DFT results

Formula	Space group	Case	experiment	Theory	Remark	Result
MgHf$_{2}$O$_{5}$	Cmc2$_{1}$, No. 36	neutral interstitial H atom, 32-atom cell	-	r2SCAN+rVV10	-	theoretical widest gap in the density of states around E$_{F}$ 3.576 eV; theoretical HOMO-LUMO gap 0.646 eV
Y$_{5}$Ge$_{3}$	P6$_{3}$/mcm, No. 193	Sn substituting for Ge, 1 in 12	-	HSE06	-	average DOS within approximately ±0.4 eV of the Fermi level 0.420 states/eV per atom
GaS$_{2}$	P-1, No. 2	two-dimensional (2D) nanosheet, 3 layers	-	PBEsol+D3	-	m$_{e}$* 0.35 m_e
plutonium oxybromide (PuOBr)	P4/nmm, No. 129	-	formation enthalpy = -206.4 kcal/mol, or -2.983 eV/atom (298 K)	optPBE-vdW	doubtful: it includes the strain energy of another functional's geometry	formation enthalpy -2.9 eV per atom
In2PAs	P3m1	neutral As vacancy (site 3 of 4), 48-atom cell, from the pure elements	-	PET-OMat-S (machine-learned potential)	-	formation enthalpy 2.0 eV
ordered Ba$_{0.75}$Sr$_{0.25}$(001) slab	Cmcm, No. 63	6.8 Å film	-	r2SCAN+SOC	doubtful: it includes the strain energy of another functional's geometry	surface energy 0.3 J m⁻²
Ba$_{2}$Al$_{7}$Ge	P-4m2, No. 115	Pb substituting for Al (site 3 of 5), 1 in 28	-	r2SCAN+rVV10+SOC	-	average DOS within approximately ±0.4 eV of the Fermi level 0.256 states/eV per atom
MgRh$_{2}$Bi$_{4}$(10-11) slab	R-3m, No. 166	7.7 Å film	-	HSE06	-	WF 4.2 eV
TiMnGaC	P6$_{3}$mc, No. 186	-	-	PBEsol+DMFT	-	long-time d-shell moment in the paramagnet (maximum over sites) 0.592 Bohr magnetons; maximum equal-time d-shell moment 2.024 Bohr magnetons; quasiparticle mass renormalisation 1.609
MgCd4S5	I-4m2	neutral Cd interstitial, 30-atom cell, from the pure elements	-	r²SCAN	-	formation enthalpy 3.1 eV
ordered YGaI$_{2.5}$Cl$_{1.5}$	P1, No. 1	-	-	rVV10	doubtful	m$_{e}$* 1.20 m_e
marcasite-type ruthenium dinitride	-	Mo substituting for Ru, 1 in 8	-	WC	-	average DOS within approximately ±0.4 eV of the Fermi level 0.416 states/eV per atom
AlB2-type BaGa$_{2}$(11-20) slab	-	13.1 Å film	-	TM	-	average DOS within approximately ±0.2 eV of the Fermi level 0.856 states/eV per atom
Sr$_{3}$Nb$_{2}$O$_{7}$	I4/mmm, No. 139	neutral vacant O site (site 1 of 3), 24-atom cell, from the pure elements	-	BEEF-vdW	doubtful: it includes the strain energy of another functional's geometry	formation enthalpy 6.5 eV
K2Ni4TeSe3	Amm2	-	-	LDA	-	average DOS within approximately ±0.4 eV of the Fermi level 0.939 states/eV per atom
IrRh8	I4/mmm	(001) surface, 7.6 Å film	-	HSE06	-	theoretical energy band gap 0.0 eV
TaNb$_{5}$W	Cm, No. 8	-	-	PBEsol	-	theoretical energy band gap 0.0 eV
Cu$_{5}$AlP	P4/mmm, No. 123	Te substituting for P, 1 in 4	-	r2SCAN+SOC	-	average DOS within approximately ±0.4 eV of the Fermi level 0.310 states/eV per atom
HfPd$_{4}$Al$_{3}$	R-3m, No. 166	Ta substituting for Hf, 1 in 4	-	rev-vdW-DF2	-	average DOS within approximately ±0.4 eV of the Fermi level 0.464 states/eV per atom
rock salt strontium sulfide(110) slab	-	4.2 Å film	bulk SrS (Fm-3m): band gap = 4.1 eV (298 K)	MS2	-	theoretical energy band gap 3.1 eV
Ti$_{2}$FeIn	P-1, No. 2	-	-	BEEF-vdW	-	average DOS within approximately ±0.4 eV of the Fermi level 0.864 states/eV per atom
beta′-lithium nickel phosphate	-	Ge substituting for P, 1 in 6	-	PBEsol	-	ΔE$_{sub}$ 3.8 eV
AgCd$_{2}$GaSe$_{4}$	I-42m, No. 121	-	-	LDA	-	theoretical HOMO-LUMO gap 0.141 eV
CrIrNi(010) slab	P2$_{1}$/m, No. 11	8.3 Å film	-	r²SCAN	-	average distance from each atom to its closest neighbor 2.463 Å; geometric slab thickness excluding atomic radii 6.212 Å; shortest interatomic distance d$_{min}$ 2.423 Å